First-principles data

Crystal & Space group & System & Theory & Result \\
\hline
Nb3Au & Pm-3n & Nb 3d core level, reference: niobium, in space group 229 & DFT-r2SCAN & binding energy below the Fermi energy 202.87 eV; core-level shift 0.57 eV; core-level shift in the initial-state approximation 0.68 eV; screening correction to the initial-state core-level shift -0.12 eV \\
CuAu-I-type PdMn & - & Mn 2p photoelectron line, reference: ferromagnetic MnP, in space group 62 & DFT-r2SCAN & binding energy below the Fermi energy 639.56 eV; core-level shift 0.86 eV; core-level shift in the initial-state approximation 0.29 eV; screening correction to the initial-state core-level shift 0.57 eV \\
Ga3Rh2Ca & #63 & Rh 3d5/2 photoelectron line & DFT-HSE06 & binding energy below the Fermi energy 305.12 eV \\
CsCl-type CoTi & - & Co 2p photoelectron line, reference: CoTe2, in space group 164 & DFT-r2SCAN & binding energy below the Fermi energy 778.74 eV; core-level shift 0.68 eV; core-level shift in the initial-state approximation 0.91 eV; screening correction to the initial-state core-level shift -0.23 eV \\
RuBi6O12 & #2 & O 1s photoelectron line, reference: IrO2, in space group 136 & DFT-r2SCAN & binding energy below the Fermi energy 528.06 eV; core-level shift -1.94 eV; core-level shift in the initial-state approximation -2.06 eV; screening correction to the initial-state core-level shift 0.12 eV \\
L12 InPt3 & - & In 3d photoelectron line, reference: indium, in space group 139 & DFT-r2SCAN & binding energy below the Fermi energy 443.62 eV; core-level shift -0.28 eV; core-level shift in the initial-state approximation -0.57 eV; screening correction to the initial-state core-level shift 0.29 eV \\
Zr2Nb2C3 & C2/m & Zr 3d core level, reference: zirconium, in space group 194 & DFT-r2SCAN & binding energy below the Fermi energy 179.01 eV; core-level shift 0.21 eV; core-level shift in the initial-state approximation -0.29 eV; screening correction to the initial-state core-level shift 0.50 eV \\
CuAl2O4 & Fd-3m & Cu 2p core level, reference: copper, in space group 225 & DFT-r2SCAN & binding energy below the Fermi energy 929.82 eV; core-level shift -2.88 eV; core-level shift in the initial-state approximation -0.48 eV; screening correction to the initial-state core-level shift -2.40 eV \\
eta-Cu3Ti3O & - & Cu 2p photoelectron line, reference: copper, in space group 225 & DFT-r2SCAN & binding energy below the Fermi energy 932.93 eV; core-level shift 0.23 eV; core-level shift in the initial-state approximation 0.57 eV; screening correction to the initial-state core-level shift -0.33 eV \\
ordered Zr0.125Ti0.875N & #225 & N 1s photoelectron line, reference: TiN, in space group 225 & DFT-r2SCAN & binding energy below the Fermi energy 397.18 eV; core-level shift 0.01 eV; core-level shift in the initial-state approximation -0.01 eV; screening correction to the initial-state core-level shift 0.02 eV \\
PtHfSi & #62 & Si 2p photoelectron line, reference: silicon, in space group 227 & DFT-r2SCAN & binding energy below the Fermi energy 99.29 eV; core-level shift 0.50 eV; core-level shift in the initial-state approximation 0.55 eV; screening correction to the initial-state core-level shift -0.05 eV \\
C54-titanium disilicide & - & Si 2p photoelectron line, reference: silicon, in space group 227 & DFT-r2SCAN & binding energy below the Fermi energy 98.79 eV; core-level shift 0.00 eV; core-level shift in the initial-state approximation 0.36 eV; screening correction to the initial-state core-level shift -0.36 eV \\
cubic strontium disilicide & - & Sr 3d5/2 photoelectron line & DFT-HSE06 & binding energy below the Fermi energy 132.68 eV \\
filled skutterudite Ru4PrSb12 & - & Sb 3d photoelectron line, reference: antimony, in space group 166 & DFT-r2SCAN & binding energy below the Fermi energy 527.27 eV; core-level shift -0.93 eV; core-level shift in the initial-state approximation -0.99 eV; screening correction to the initial-state core-level shift 0.06 eV \\
V4Zr9S & #63 & Zr 3d photoelectron line, reference: zirconium, in space group 194 & DFT-r2SCAN & binding energy below the Fermi energy 178.57 eV; core-level shift -0.23 eV; core-level shift in the initial-state approximation -0.24 eV; screening correction to the initial-state core-level shift 0.01 eV \\
Pt2Nb & #71 & Pt 4f photoelectron line, reference: platinum, in space group 225 & DFT-r2SCAN & binding energy below the Fermi energy 71.79 eV; core-level shift 0.72 eV; core-level shift in the initial-state approximation 0.20 eV; screening correction to the initial-state core-level shift 0.52 eV \\
AlAu4 & #198 & Al 2p photoelectron line, reference: aluminium, in space group 225 & DFT-r2SCAN & binding energy below the Fermi energy 73.35 eV; core-level shift 0.65 eV; core-level shift in the initial-state approximation 0.45 eV; screening correction to the initial-state core-level shift 0.21 eV \\
CaMgRhIn3 & Pmma & Mg 2p core level, reference: magnesium, in space group 194 & DFT-r2SCAN & binding energy below the Fermi energy 49.13 eV; core-level shift -0.37 eV; core-level shift in the initial-state approximation -0.62 eV; screening correction to the initial-state core-level shift 0.25 eV \\
Al5Rh2 & #194 & Rh 3d5/2 photoelectron line & DFT-HSE06 & binding energy below the Fermi energy 306.00 eV \\
Bi2MnCa & #129 & Mn 2p photoelectron line, reference: ferromagnetic MnP, in space group 62 & DFT-r2SCAN & binding energy below the Fermi energy 639.22 eV; core-level shift 0.52 eV; core-level shift in the initial-state approximation 0.16 eV; screening correction to the initial-state core-level shift 0.35 eV \\
Ba6SbSe4 & #63 & Sb 3d photoelectron line, reference: antimony, in space group 166 & DFT-r2SCAN & binding energy below the Fermi energy 527.08 eV; core-level shift -1.12 eV; core-level shift in the initial-state approximation -1.51 eV; screening correction to the initial-state core-level shift 0.40 eV \\
Bi2Sn2Hg & #139 & Sn 3d photoelectron line, reference: white tin, in space group 141 & DFT-r2SCAN & binding energy below the Fermi energy 485.19 eV; core-level shift 0.29 eV; core-level shift in the initial-state approximation 0.24 eV; screening correction to the initial-state core-level shift 0.05 eV \\
Rh2YSi2 & #139 & Rh 3d5/2 photoelectron line & DFT-HSE06 & binding energy below the Fermi energy 305.90 eV \\
AgCu7 & #225 & Cu 2p photoelectron line, reference: copper, in space group 225 & DFT-r2SCAN & binding energy below the Fermi energy 932.74 eV; core-level shift 0.04 eV; core-level shift in the initial-state approximation -0.06 eV; screening correction to the initial-state core-level shift 0.10 eV \\
VO2(M1) & P21/c & V 2p core level, reference: vanadium, in space group 229 & DFT-r2SCAN & binding energy below the Fermi energy 513.11 eV; core-level shift 1.01 eV; core-level shift in the initial-state approximation 1.78 eV; screening correction to the initial-state core-level shift -0.77 eV \\
V4Mn3CaO12 & #12 & V 2p photoelectron line, reference: vanadium, in space group 229 & DFT-r2SCAN & binding energy below the Fermi energy 512.65 eV; core-level shift 0.55 eV; core-level shift in the initial-state approximation 1.41 eV; screening correction to the initial-state core-level shift -0.86 eV \\
Ru3TiO8 & #71 & O 1s photoelectron line, reference: IrO2, in space group 136 & DFT-r2SCAN & binding energy below the Fermi energy 529.27 eV; core-level shift -0.73 eV; core-level shift in the initial-state approximation -0.86 eV; screening correction to the initial-state core-level shift 0.13 eV \\
Sn2Rh & #64 & Rh 3d5/2 photoelectron line & DFT-HSE06 & binding energy below the Fermi energy 304.95 eV \\
AuScGe & #186 & Au 4f7/2 photoelectron line & DFT-HSE06 & binding energy below the Fermi energy 84.87 eV \\
orthorhombic perovskite calcium ruthenium trioxide & - & Ru 3d photoelectron line, reference: ruthenium, in space group 194 & DFT-r2SCAN & binding energy below the Fermi energy 280.71 eV; core-level shift 0.71 eV; core-level shift in the initial-state approximation 1.26 eV; screening correction to the initial-state core-level shift -0.55 eV \\
GaCoGe & #129 & Ge 3d photoelectron line, reference: germanium, in space group 227 & DFT-r2SCAN & binding energy below the Fermi energy 28.91 eV; core-level shift -0.45 eV; core-level shift in the initial-state approximation -0.13 eV; screening correction to the initial-state core-level shift -0.31 eV \\
Pt3Rh3B2 & #63 & B 1s photoelectron line, reference: ZrB2, in space group 191 & DFT-r2SCAN & binding energy below the Fermi energy 188.49 eV; core-level shift 0.59 eV; core-level shift in the initial-state approximation 0.80 eV; screening correction to the initial-state core-level shift -0.21 eV \\